DFT results

Hf1 O9 Pb3 Ti2 in Cmmm, pressure: 6 GPa | r2SCAN | lattice parameter a: 5.599 Å | length of lattice vector b: 16.78 Å | length of lattice vector c: 3.983 Å | crystallographic density Dx: 9.226 g/cm³ | mean nearest-neighbor separation: 2.079 Å | minimum first-shell distance around O: 1.896 Å